Compound; Symmetry; Functional; Calculated E_g [eV]; experiment
tetragonal WO3; P4/nmm; GW (G0W0 from r2SCAN); 1.7; WO3 (phase not stated): band gap = 2.8 eV (indirect, approximate)
Ti4C3; R-3m; DFT-r2SCAN; 0.0; -
C16H18N2; P-1; DFT-HSE06; 2.7; -
Fe6RhIr3; P21/m; DFT-HSE06; 0.0; -
La4AgIn12; Im-3m; DFT-r2SCAN; 0.0; -
LiGaBr3; P2_1/m; DFT-HSE06; 4.2; -
Li4ThSe4; C2/m; DFT-HSE06; 2.8; -
ordered Sr0.375Ca0.625Te; R-3m; DFT-HSE06; 2.3; -
Ra2Te3; P-1; DFT-HSE06; 1.6; -
CaSnGe; Cmcm; DFT-HSE06; 0.0; -
ordered Ba0.5Ca0.5Se; P6_3/mmc; DFT-HSE06; 2.6; -
NaLiNbBr6; P-31c; DFT-HSE06; 1.3; -